crystal  space group  theory  lowest q = 0 optical phonon frequency ν_opt (minus sign if imaginary) [cm-1]
GaTi3O  Cmcm  MACE-MPA-0 (machine-learned potential)  112.3
MgHfZn  P4/nmm  PBEsol  88.22
Ga4CuRh3  I4/mmm  PBEsol  85.63
Nb8Ta3  C2/m  PET-OMat-S (machine-learned potential)  88.53
KSnF3  R-3  SevenNet-0 (machine-learned potential)  84.68
HfIr5Al4  P4/mmm  PBEsol  55.45
Zn4ScLa3  P4/mmm  PET-MAD-S 1.6 (machine-learned potential)  45.37
Zr6RuIn  R-3  MACE-MPA-0 (machine-learned potential)  78.24
PtCo2Fe3  P-3m1  SevenNet-l3i5 (machine-learned potential)  99.43
Bi2PoSe2  R3m  vdW-DF-C09  40.63
CoPt5Ni6  Immm  PBEsol  90.15
ZnLaSi  I-4m2  PBEsol  100.9